Computed values

Q: What does LAK on r2SCAN geometries give for a Ga atom (bonded to 4 O; 2.63 Å from the defect) at interstitial H (charge +1; as a hydroxyl; nearest metals Zn at 2.4 Å, Zn at 2.5 Å, Ga at 2.6 Å, In at 2.8 Å and Zn at 2.8 Å) in amorphous InGaZnO4 (cooled at 270 K/ps) (remark: such values missed their lab check; a learned potential made the glass; includes a lasting rearrangement of the glass)?
A: The ⁷¹Ga quadrupole coupling constant (C_Q) is -12.7 MHz.